Simulation summary

| formula | system | theory | remark | result |
|---|---|---|---|---|
| bare wurtzite ZnO(10-10) | Cl atom (bonded to 2 Zn of the surface) of reacted BCl3 (split into BCl2 (on O and Zn) and Cl (on Zn)), coverage 0.75 per nm² | r²SCAN ΔSCF on r²SCAN+rVV10 geometries | its lab check passed, but had no case like this; other products may be lower | Cl 2p3/2 BE (vs. E_vac of the adsorbate-free surface, one-point calibration to experiment) 203.77 eV |
| bare (10-10) β-Si3N4 | Cl atom (in BCl2; bonded to B; one of 2 alike) of reacted BCl3 (split into BCl2 (on N) and Cl (on Si)), surface coverage 0.76 nm⁻² | r²SCAN ΔSCF on r²SCAN+rVV10 geometries | its lab check passed, but had no case like this; other products may be lower | Cl 2p3/2 BE (vs. E_vac of the adsorbate-free surface, one-point calibration to experiment) 205.38 eV |
| hydroxylated α-cristobalite SiO2(101) (single silanols, 4.9 OH/nm²) | Cl atom (bonded to Mo) of intact adsorbed MoCl5, surface coverage 0.61 nm⁻² | HSE06 ΔSCF on r²SCAN+rVV10 geometries | its lab check passed, but had no case like this | Cl 2p3/2 BE (vs. E_vac of the adsorbate-free surface, one-point calibration to experiment) 205.26 eV |
| clean W(110) surface | Cl atom (in Cl3Si; bonded to Si) of the adsorbed product of the step SiCl4 → SiCl3* + Cl*, surface coverage 0.88 nm⁻² | PBEsol ΔSCF on r²SCAN+rVV10 geometries | its lab check passed, but had no case like this; the product may have lower forms; a charge-transfer final state, so the main line may lie higher | BE(Cl 2p3/2) relative to the Fermi edge with single-line experimental calibration 199.04 eV |
| bare Si0.5Ge0.5(100), with buckled dimers (p(2×2)) | Cl atom (bonded to Ta; Cl-Ta 2.31 Å; one of 3 alike) of intact adsorbed TaCl5, coverage 0.82 per nm² | HSE06 ΔSCF on r²SCAN+rVV10 geometries | its lab check passed, but had no case like this; one random arrangement of the alloy; partly dissociated, with a bond stretched by over 18%; less sure, as electrons probably drifted into a level that the hole pulls down | Cl 2p3/2 BE (vs. E_vac of the adsorbate-free surface, one-point calibration to experiment) 204.09 eV |
| clean m-ZrO2(-111) | Cl atom (in Cl2Si; bonded to Si; one of 2 alike) of the adsorbed product of the step SiCl3* → SiCl2* + Cl* (earlier: Si2Cl6 dissociates at its bond to SiCl3; SiCl3 = trichlorosilyl), surface coverage 0.75 nm⁻² | HSE06 ΔSCF on r²SCAN+rVV10 geometries | its lab check passed, but had no case like this; the product may have lower forms | Cl 2p3/2 BE (vs. E_vac of the adsorbate-free surface, one-point calibration to experiment) 204.43 eV |
| fluorinated m-HfO2(-111) at a coverage of 18.3 F atoms nm⁻² | Cl atom (in a molecule with no bond to the surface; bonded to 2 F) of intact adsorbed ClF3, surface coverage 0.76 nm⁻² | HSE06 ΔSCF on r²SCAN+rVV10 geometries | its lab check passed, but had no case like this; the surface is metastable, as it has a lower form; partly dissociated, with a bond stretched by over 18%; a bond of the surface opens; less sure, as electrons probably drifted into a level that the hole pulls down; a charge-transfer final state, so the main line may lie higher; functionals disagree widely | Cl 2p3/2 BE (vs. E_vac of the adsorbate-free surface, one-point calibration to experiment) 213.09 eV |
| bare GaN(10-10) | Cl atom (bonded to Zr, and to Ga of the surface; one of 4 alike) of intact adsorbed ZrCl4, coverage 1.01 per nm² | HSE06 ΔSCF on r²SCAN+rVV10 geometries | its lab check passed, but had no case like this | Cl 2p3/2 BE (vs. E_vac of the adsorbate-free surface, one-point calibration to experiment) 204.11 eV |
| clean Al(111) surface | Cl atom (bonded to Ta, and to Al of the surface; Cl-Ta 2.50 Å, Cl-surface Al 2.32 Å; one of 2 alike) of intact adsorbed TaCl5, surface coverage 0.91 nm⁻² | PBEsol ΔSCF on r²SCAN+rVV10 geometries | its lab check passed, but had no case like this | BE(Cl 2p3/2) relative to the Fermi edge with single-line experimental calibration 199.11 eV |
| (0001) face of SiC (4H polytype) in which every outermost silicon atom carries one hydrogen atom | Cl atom (in ClF, which has no bond to the surface; bonded to F) of reacted ClF3 (split into ClF (with no bond to the surface) and 2 × F (on Si)), surface coverage 1.02 nm⁻² | r²SCAN ΔSCF on r²SCAN+rVV10 geometries | other products may be lower; less sure, as electrons probably drifted into a level that the hole pulls down; a charge-transfer final state, so the main line may lie higher | Cl 2p3/2 BE (vs. E_vac of the adsorbate-free surface, one-point calibration to experiment) 204.93 eV |
| hydroxylated bixbyite Y2O3(111) substrate with 3.1 × 10¹⁴ bridging OH groups/cm² | Cl atom (in Cl3Ti; bonded to Ti, and to 2 Y of the surface; one of 2 alike) of the adsorbed product of the step O-H* + TiCl4 → O-TiCl3* + HCl, surface coverage 0.52 nm⁻² | PBEsol ΔSCF on r²SCAN+rVV10 geometries | its lab check passed, but had no case like this; the product may have lower forms | Cl 2p3/2 BE (vs. E_vac of the adsorbate-free surface, one-point calibration to experiment) 202.74 eV |
| chlorinated rutile TiO2(110), with 2.6 terminal Cl and 2.6 bridging Cl per nm² | surface Cl atom (bonded to Cl and Ti; 0.1 Å above the adsorbate-free surface's top heavy atom) beside reacted F2 (split into 2 × F (on Ti)), surface coverage 0.87 nm⁻² | HSE06 ΔSCF on r²SCAN+rVV10 geometries | its lab check passed, but had no case like this; other products may be lower; less sure, as electrons probably drifted into a level that the hole pulls down | Cl 2p3/2 BE (vs. E_vac of the adsorbate-free surface, one-point calibration to experiment) 206.73 eV |
| Ru(0001)-p(2×2)-O (θ = 1/4, hcp sites) | Cl atom (bonded to Ga; one of 2 alike) of intact adsorbed GaCl3, surface coverage 0.99 nm⁻² | RPBE ΔSCF on r²SCAN+rVV10 geometries | its lab check passed, but had no case like this; at best metastable, as a reacted form is lower | BE(Cl 2p3/2) relative to the Fermi edge with single-line experimental calibration 198.77 eV |
| SiO2 on (001) silicon (model 2) | added Cl atom (bonded to 1 Si at 2.04 Å; 0.5 Å into the amorphous SiO2 from the interface) at a regular Si-Si bond with added Cl (charge 0; spin moment 1 μB; 1.0 Å into the Si from the interface) in a stack | HSE06 ΔSCF | atoms' shifts narrowly missed their lab check; one small model of the interface; the mean of any spin-split line; the named bond stays whole, and another breaks | Cl 2p3/2 BE (vs. Si VBM, calibrated to one measured peak) 198.73 eV |
| amorphous HfO2 on monolayer WSe2 | added Cl atom (bonded to 1 Hf at 2.38 Å; 1.2 Å into the amorphous HfO2 from the interface) at an O dangling bond (backed by one Hf) with Cl in place of the O (charge 0; 1.2 Å into the amorphous HfO2 from the interface) in a stack | PBEsol ΔSCF on HSE06+D3(BJ) geometries | atoms' shifts narrowly missed their lab check; one small model of the interface | Cl 2p3/2 BE with respect to the VBM of monolayer WSe2 (calibrated to one measured peak) 197.49 eV |
| clean Cu(111) surface | Cl atom (bonded to In, and to Cu of the surface; one of 3 alike) of intact adsorbed InCl3, surface coverage 1.14 nm⁻² | r²SCAN ΔSCF on r²SCAN+rVV10 geometries | its lab check passed, but had no case like this; at best metastable, as a reacted form is lower | BE(Cl 2p3/2) relative to the Fermi edge with single-line experimental calibration 197.84 eV |
| clean Co(0001) surface | Cl atom (in Cl3Si; bonded to Si) of the adsorbed product of the step SiCl4 → SiCl3* + Cl*, surface coverage 1.19 nm⁻² | r²SCAN ΔSCF on r²SCAN+rVV10 geometries | its lab check passed, but had no case like this; the product may have lower forms | BE(Cl 2p3/2) relative to the Fermi edge with single-line experimental calibration 198.90 eV |
| (111) face of silicon whose topmost atoms each carry a single chlorine atom | Cl atom (bonded to Si of the surface) of reacted ClF3 (split into Cl (on Si), 2 × F (on Si) and Cl2FSi (with Cl2Si from the slab, with no bond to the surface)), surface coverage 0.87 nm⁻² | r²SCAN ΔSCF on r²SCAN+rVV10 geometries | other products may be lower | Cl 2p3/2 BE (vs. E_vac of the adsorbate-free surface, one-point calibration to experiment) 204.43 eV |
| amorphous Al2O3 with 7.2 F per nm² | Cl atom (bonded to Cl) of intact adsorbed Cl2, coverage 0.90 per nm² | r²SCAN ΔSCF on r²SCAN+rVV10 geometries | its lab check passed, but had no case like this; one small patch, and a learned potential made the glass; the surface is metastable, as it has a lower form; less sure, as electrons probably drifted into a level that the hole pulls down | Cl 2p3/2 BE (vs. E_vac of the adsorbate-free surface, one-point calibration to experiment) 207.29 eV |
| bare (010) surface of NiSi (space group Pnma, b < a and b < c) | Cl atom (in Cl3Nb; bonded to Nb, and to Si of the surface; Cl-Nb 2.91 Å, Cl-surface Si 2.13 Å) of reacted NbCl5 (split into Cl3Nb (on Ni and Si), Cl (on Si) and Cl (on Ni and Si)), surface coverage 0.89 nm⁻² | r²SCAN ΔSCF on r²SCAN+rVV10 geometries | its lab check passed, but had no case like this; the thin slab distorts; the surface is metastable, as it has a lower form; other products may be lower | BE(Cl 2p3/2) relative to the Fermi edge with single-line experimental calibration 198.56 eV |
| Ir(111) with a quarter monolayer of O adsorbed at fcc hollows in a (2×2) pattern | Cl atom (in C2H6ClSi; bonded to Si, and to Ir of the surface) of reacted SiMe2Cl2 (split into C2H6ClSi (on Ir and O) and Cl (on Ir)), surface coverage 0.98 nm⁻² | RPBE ΔSCF on r²SCAN+rVV10 geometries | its lab check passed, but had no case like this; other products may be lower | BE(Cl 2p3/2) relative to the Fermi edge with single-line experimental calibration 199.05 eV |
| Si-terminated bare CoSi2(111) surface (outermost trilayer Si-Co-Si) | Cl atom (bonded to Mo, and to Si of the surface; one of 2 alike) of intact adsorbed MoCl5, surface coverage 0.91 nm⁻² | PBEsol ΔSCF on r²SCAN+rVV10 geometries | its lab check passed, but had no case like this; at best metastable, as a reacted form is lower | BE(Cl 2p3/2) relative to the Fermi edge with single-line experimental calibration 198.97 eV |
| hydroxylated hexagonal La2O3(0001), with 10.0 OH per nm² | Cl atom (bonded to La of the surface; accepting 3 H bonds from O) of reacted Cl2 (split into 2 × Cl (on La)), coverage 0.83 per nm² | HSE06 ΔSCF on r²SCAN+rVV10 geometries | its lab check passed, but had no case like this; one of several forms of this termination; the surface is metastable, as it has a lower form; other products may be lower; a little less sure, as it converged slowly | Cl 2p3/2 BE (vs. E_vac of the adsorbate-free surface, one-point calibration to experiment) 201.01 eV |
| clean Pd(111) surface | Cl atom (in Cl4W; bonded to W) of the adsorbed product of the step WCl5 → WCl4* + Cl*, surface coverage 0.95 nm⁻² | RPBE ΔSCF on r²SCAN+rVV10 geometries | its lab check passed, but had no case like this; the product may have lower forms | BE(Cl 2p3/2) relative to the Fermi edge with single-line experimental calibration 198.15 eV |